First-principles data

HSE06 (partly with r²SCAN force constants) + T-matrix and Boltzmann transport run on cubic diamond (C), H in an interstitial position, charge -1, defect conc. 1E20 cm-3, w/o free-carrier scattering (remark: the same calculation in r2SCAN missed its lab check on dopants that give free carriers; from a small supercell, whose images affect the defect strongly) finished: lattice thermal conductivity at 300 K with defect scattering from force-constant changes only (defect mass neglected) = 1200 W/m-K
PBEsol (partly with r²SCAN force constants) + T-matrix and Boltzmann transport run on ZnInGaO4 [R3m], F on O's site, ordered model, (1 Ga + 3 Zn)-coordinated O site, charge +1, no free-carrier scattering, 1e20 defects/cm³, averaged over directions (remark: the same calculation in r2SCAN missed its lab check on dopants that give free carriers; the defect's scattering is probably a little low; the real, disordered material conducts heat much less well) finished: lattice thermal conductivity at 300 K with a boundary scattering length of 20 nm = 4.96 W/m-K, lattice thermal conductivity at 300 K with a boundary scattering length of 100 nm = 8.44 W/m-K, lattice thermal conductivity at 300 K with a boundary scattering length of 1000 nm = 14.1 W/m-K
PBEsol (partly with r²SCAN force constants) + T-matrix and Boltzmann transport run on periclase (MgO), N-on-O substitution, charge -1, defect conc. 1E20 cm-3, w/o free-carrier scattering (remark: the same calculation in r2SCAN missed its lab check on dopants that give free carriers; the defect's scattering is probably a little low) finished: lattice thermal conductivity at 300 K with a boundary scattering length of 20 nm = 18.8 W/m-K, lattice thermal conductivity at 300 K with a boundary scattering length of 100 nm = 31.2 W/m-K, lattice thermal conductivity at 300 K with a boundary scattering length of 1000 nm = 42.5 W/m-K
PBEsol (partly with r²SCAN force constants) + T-matrix and Boltzmann transport run on alpha-Ga2O3 [R-3c, #167], Mo-on-Ga substitution, defects of charge +3 at 1×10²⁰ cm⁻³, no scattering by free electrons or holes, mean over crystal directions (remark: the same calculation in r2SCAN missed its lab check on dopants that give free carriers; the defect's scattering is probably a little low; the change in the bonds probably reaches beyond the atoms calculated) finished: lattice thermal conductivity κL at 300 K including only the force-constant perturbation of the defect = 12.6 W/m-K
PBEsol (partly with r²SCAN force constants) + T-matrix and Boltzmann transport run on beta-Si3N4, C-on-N substitution, threefold-axis N site (2c), charge state 0, 1 unpaired spin, defect density 1 × 10^20 cm^-3, isotropic average (remark: the same calculation in r2SCAN missed its lab check; leaves out scattering by the defect's spin or reorientation; this method makes the pure crystal's conductivity far too high) finished: lattice thermal conductivity at 300 K with a boundary scattering length of 20 nm = 21.6 W/m-K, lattice thermal conductivity at 300 K with a boundary scattering length of 100 nm = 51.6 W/m-K, lattice thermal conductivity at 300 K with a boundary scattering length of 1000 nm = 102 W/m-K
HSE06 (partly with r²SCAN force constants) + T-matrix and Boltzmann transport run on zinc-blende AlAs, Ge-on-Al substitution, charge +1, defect conc. 1E20 cm-3, w/o free-carrier scattering (remark: the same calculation in r2SCAN missed its lab check on dopants that give free carriers) finished: κ_lat at 300 K with the defects modeled as pure mass disorder = 61.4 W/m-K
HSE06 (partly with r²SCAN force constants) + T-matrix and Boltzmann transport run on 4H-SiC [P63mc], Ge on C's site, 4H polytype, hexagonal (h) C site, charge +1, 1 unpaired electron, no free-carrier scattering, 1e20 defects/cm³, averaged over directions (remark: the same calculation in r2SCAN missed its lab check on dopants that give free carriers; the defect's scattering is probably a little low; leaves out scattering by the defect's spin or reorientation; rough, as its electronic state depends on the k-points; the force constants are rough) finished: lattice thermal conductivity at 300 K with a boundary scattering length of 20 nm = 22.9 W/m-K, lattice thermal conductivity at 300 K with a boundary scattering length of 100 nm = 43.7 W/m-K, lattice thermal conductivity at 300 K with a boundary scattering length of 1000 nm = 68.9 W/m-K
HSE06 (partly with r²SCAN force constants) + T-matrix and Boltzmann transport run on BN [F-43m], Fe on B's site, charge +1, no free-carrier scattering, 1e20 defects/cm³ (remark: the same calculation in r2SCAN missed its lab check on dopants that give free carriers; the defect's scattering is probably a little low; from a small supercell, whose images affect the defect strongly) finished: lattice thermal conductivity κL at 300 K including only the force-constant perturbation of the defect = 585 W/m-K
r²SCAN + T-matrix and Boltzmann transport run on wurtzite AlN, H-on-N substitution, q = 0, H displaced into an interstitial–vacancy-like geometry, n_def = 1 × 10²⁰ cm⁻³ (remark: this method missed its lab check) finished: lattice thermal conductivity perpendicular to the c axis at 300 K = 135 W/m-K, lattice contribution to the thermal conductivity in the c direction at 300 K = 135 W/m-K
PBEsol (partly with r²SCAN force constants) + T-matrix and Boltzmann transport run on α-Al2O3 [R-3c], Li on Al's site, charge -2, no free-carrier scattering, 1e20 defects/cm³, averaged over directions (remark: the same calculation in r2SCAN missed its lab check on dopants that give free carriers; the defect's scattering is probably a little low) finished: lattice thermal conductivity κL at 300 K including only the force-constant perturbation of the defect = 30.6 W/m-K
HSE06 (partly with r²SCAN force constants) + T-matrix and Boltzmann transport run on zinc-blende GaAs, C-on-As substitution, charge -1, defect conc. 1E20 cm-3, w/o free-carrier scattering (remark: the same calculation in r2SCAN missed its lab check on dopants that give free carriers) finished: κ_lat at 300 K with the defects modeled as pure mass disorder = 38.9 W/m-K
r²SCAN + T-matrix and Boltzmann transport run on wurtzite GaN [P63mc], Cl on N's site, charge +2, no free-carrier scattering, 1e20 defects/cm³, averaged over directions (remark: this method missed its lab check on dopants that give free carriers; the defect's scattering is probably a little low) finished: lattice thermal conductivity κL at 300 K including only the force-constant perturbation of the defect = 126 W/m-K
r²SCAN + T-matrix and Boltzmann transport run on zinc-blende GeSi, In-on-Si substitution, ordered structure, -1 charge state, defect concentration 1×10²⁰ cm⁻³, electron-phonon scattering neglected (remark: this method missed its lab check on dopants that give free carriers; the real, disordered material conducts heat much less well) finished: κ_lat at 300 K with the defects modeled as pure mass disorder = 59.9 W/m-K, lattice thermal conductivity κL at 300 K including only the force-constant perturbation of the defect = 81.2 W/m-K
HSE06 (partly with r²SCAN force constants) + T-matrix and Boltzmann transport run on wurtzite BeO [P63mc, #186], B-on-Be substitution, defect charge -1, B in a relaxed off-site position, scattering by free carriers excluded, 1e20 defects per cm³ (remark: the same calculation in r2SCAN missed its lab check on dopants that give free carriers; the defect's scattering is probably a little low) finished: lattice thermal conductivity perpendicular to the c axis at 300 K = 137 W/m-K, lattice contribution to the thermal conductivity in the c direction at 300 K = 159 W/m-K
PBEsol (partly with r²SCAN force constants) + T-matrix and Boltzmann transport run on zinc-blende InP [F-43m, #216], Mg in an interstitial position, charge +2, defect conc. 1E20 cm-3, w/o free-carrier scattering (remark: the same calculation in r2SCAN missed its lab check on dopants that give free carriers; the defect's scattering is probably a little low) finished: lattice thermal conductivity at 300 K with a boundary scattering length of 20 nm = 3.27 W/m-K, lattice thermal conductivity at 300 K with a boundary scattering length of 100 nm = 7.01 W/m-K, lattice thermal conductivity at 300 K with a boundary scattering length of 1000 nm = 15.0 W/m-K
PBEsol (partly with r²SCAN force constants) + T-matrix and Boltzmann transport run on bixbyite In2O3 [Ia-3, #206], F-on-O substitution, charge +1, defect conc. 1E20 cm-3, w/o free-carrier scattering (remark: the same calculation in r2SCAN missed its lab check on dopants that give free carriers; the change in the bonds probably reaches beyond the atoms calculated) finished: κ_lat at 300 K with the defects modeled as pure mass disorder = 12.8 W/m-K
PBEsol (partly with r²SCAN force constants) + T-matrix and Boltzmann transport run on zinc-blende InAs [F-43m], interstitial Li, charge +1, no free-carrier scattering, 1e20 defects/cm³ (remark: the same calculation in r2SCAN missed its lab check on dopants that give free carriers; the defect's scattering is probably a little low; the host's gap nearly or wholly closes in this functional) finished: lattice thermal conductivity at 300 K with defect scattering from force-constant changes only (defect mass neglected) = 16.8 W/m-K
r²SCAN + T-matrix and Boltzmann transport run on zinc-blende GaP [F-43m], Ge on Ga's site, charge +1, no free-carrier scattering, 1e20 defects/cm³ (remark: this method missed its lab check on dopants that give free carriers) finished: κ_lat at 300 K with the defects modeled as pure mass disorder = 103 W/m-K
HSE06 (partly with r²SCAN force constants) + T-matrix and Boltzmann transport run on Si-I, Mo in an interstitial position, uncharged (remark: the same calculation in r2SCAN missed its lab check; from a small supercell, whose images affect the defect strongly) finished: lattice heat conductivity for 1 × 10¹⁷ defects per cubic centimetre at 300 K = 173 W/m-K, lattice component of the thermal conductivity at 300 K with 1 × 10¹⁸ defects per cm³ = 169 W/m-K, kL (300 K, defect conc. 1e19 cm⁻³) = 140 W/m-K, κL at 300 K with 1 × 10²⁰ defects/cm³ = 71.7 W/m-K
r²SCAN + T-matrix and Boltzmann transport run on cubic BP, F-on-P substitution, neutral charge state, relaxed off-site F, defect density 1e20 cm^-3 (remark: this method missed its lab check) finished: lattice thermal conductivity at 300 K with a boundary scattering length of 20 nm = 24.3 W/m-K, lattice thermal conductivity at 300 K with a boundary scattering length of 100 nm = 48.0 W/m-K, lattice thermal conductivity at 300 K with a boundary scattering length of 1000 nm = 76.7 W/m-K
PBEsol (partly with r²SCAN force constants) + T-matrix and Boltzmann transport run on zinc-blende AlP, Mg-on-Al substitution, q = -1, no scattering by free electrons or holes (remark: the same calculation in r2SCAN missed its lab check on dopants that give free carriers; the defect's scattering is probably a little low) finished: lattice heat conductivity for 1 × 10¹⁷ defects per cubic centimetre at 300 K = 82.6 W/m-K, lattice component of the thermal conductivity at 300 K with 1 × 10¹⁸ defects per cm³ = 82.3 W/m-K, kL (300 K, defect conc. 1e19 cm⁻³) = 79.0 W/m-K, κL at 300 K with 1 × 10²⁰ defects/cm³ = 61.6 W/m-K, lattice thermal conductivity κL (300 K, 1e21 defects/cm³) = 31.6 W/m-K